Calculated properties

When wurtzite Al0.75Sc0.25N alloyed with La at 8.33% of the cation sites ((0001) film at +1% biaxial strain, one quasi-random Al32Sc12La4N48 cell) is calculated with r²SCAN+rVV10 (remark: this method missed its lab check), the k_t^2 is 17.3 %.
When wurtzite-structure AlN containing 12.5 at.% zinc and 12.5 at.% titanium relative to total cations (stress-free, one quasi-random Al36Zn6Ti6N48 cell) is calculated with HSE06 (remark: the same calculation in r2SCAN+rVV10 missed its lab check), the k_t^2 is 8.5 %.
We ran r²SCAN+rVV10 on wurtzite-structure AlN containing 8.33 at.% calcium and 8.33 at.% tin relative to total cations (stress-free, one quasi-random Al40Ca4Sn4N48 cell) (remark: this method missed its lab check) and found that its k_t^2 is 7.3 %.
When wurtzite-structure Al0.67Sc0.33N containing 4.17 at.% magnesium and 4.17 at.% hafnium relative to total cations (stress-free, one quasi-random Al28Sc16Hf2Mg2N48 cell) is calculated with r²SCAN+rVV10 (remark: this method missed its lab check), the k_t^2 is 24.7 %.
When wurtzite-type AlN containing Si at 6.25% of cation sites and charge-balancing cation vacancies at 2.08% of cation sites ((0001) film at -2% biaxial strain, one quasi-random Al44Si3N48 cell) is calculated with r2SCAN (remark: the same calculation in r2SCAN+rVV10 missed its lab check), the k_t^2 is 3.6 %.
When wurtzite-structure AlN containing 16.7 at.% calcium and 16.7 at.% hafnium relative to total cations ((0001) film at 0% biaxial strain, one quasi-random Al32Ca8Hf8N48 cell) is calculated with LDA (remark: the same calculation in r2SCAN+rVV10 missed its lab check), the k_t^2 is 14.2 %.
We ran r2SCAN on wurtzite-structure GaN containing 16.7 at.% magnesium and 16.7 at.% titanium relative to total cations (stress-free, one quasi-random Ga32Mg8Ti8N48 cell) (remark: not checked against measurements) and found that its k_t^2 is 3.4 %.
We ran HSE06 on wurtzite-structure Al0.67Sc0.33N containing 4.17 at.% calcium and 4.17 at.% silicon relative to total cations (stress-free, one quasi-random Al28Sc16Si2Ca2N48 cell) (remark: the same calculation in r2SCAN+rVV10 missed its lab check) and found that its k_t^2 is 19.4 %.
When Be-substituted wurtzite Al0.75Sc0.25N, 12.5% on cation sites, with 4.17% of N sites vacant to compensate (stress-free, one quasi-random Al30Sc12Be6N46 cell) is calculated with LDA (remark: the same calculation in r2SCAN+rVV10 missed its lab check; functionals disagree widely), the k_t^2 is 22.5 %.
We ran LDA on wurtzite Al0.67Sc0.33N with Ga on 8.33% of the cation sites ((0001) film at +1% biaxial strain, one quasi-random Al28Sc16Ga4N48 cell) (remark: the same calculation in r2SCAN+rVV10 missed its lab check) and found that its k_t^2 is 31.7 %.
When wurtzite Al0.75Sc0.25N alloyed with Y at 16.7% of the cation sites ((0001) film at -1% biaxial strain, one quasi-random Al28Sc12Y8N48 cell) is calculated with PBEsol (remark: the same calculation in r2SCAN+rVV10 missed its lab check), the k_t^2 is 19.4 %.
When wurtzite GaN with La on 8.33% of the cation sites ((0001) film at +2% biaxial strain, one quasi-random Ga44La4N48 cell) is calculated with PBEsol (remark: not checked against measurements), the k_t^2 is 3.8 %.
When wurtzite-type Al0.67Sc0.33N containing Ti at 6.25% of cation sites and charge-balancing cation vacancies at 2.08% of cation sites (stress-free, one quasi-random Al28Sc16Ti3N48 cell) is calculated with PBEsol (remark: the same calculation in r2SCAN+rVV10 missed its lab check), the k_t^2 is 33.4 %.
We ran r2SCAN on wurtzite-structure AlN containing 16.7 at.% zinc and 16.7 at.% zirconium relative to total cations ((0001) film at +2% biaxial strain, one quasi-random Al32Zn8Zr8N48 cell) (remark: the same calculation in r2SCAN+rVV10 missed its lab check) and found that its k_t^2 is 18.2 %.
We ran HSE06 on wurtzite-structure AlN containing 16.7 at.% zinc and 16.7 at.% germanium relative to total cations (stress-free, one quasi-random Al32Zn8Ge8N48 cell) (remark: the same calculation in r2SCAN+rVV10 missed its lab check) and found that its k_t^2 is 3.7 %.
When wurtzite AlN with Gd on 8.33% of the cation sites ((0001) film at 0% biaxial strain, one quasi-random Al44Gd4N48 cell) is calculated with PBEsol (remark: the same calculation in r2SCAN+rVV10 missed its lab check), the k_t^2 is 8.9 %.